Calculated properties

Task: estimate the ωB97X-D3(BJ) result for the gas-phase protolysis Ta(NH2)2F3 + NH3 → Ta(NH2)3F2 + HF.
Answer: length of the new tantalum–nitrogen bond in the first reaction product 1.99 Å, MBO(Ta–N) for the new bond in the first product 1.14, q_Hirshfeld(Ta) in product 1 0.82 e, H–F internuclear separation for the new bond in the second-listed product 0.93 Å and MBO of the newly formed H–F bond in product 2 0.97

Q: What does ωB97X-D3(BJ) give for the gas-phase ligand exchange Ta(N(CH3)2)5 + Al(CH3)3 → Ta(N(CH3)2)4(CH3) + Al(N(CH3)2)(CH3)2?
A: The length of the reacting Ta–N bond in the first reactant is 2.02 Å, the BO_Mayer(Ta–N) of the reacting bond in reactant 1 is 1.10, the Ta Hirshfeld charge (first reactant) is 0.73 e, the r(Al-C) for the reacting bond of reactant 2 is 1.96 Å, the Mayer bond index for the Al-C bond that reacts in the second reactant is 1.05 and the Hirshfeld charge on Al in the second reactant is 0.59 e.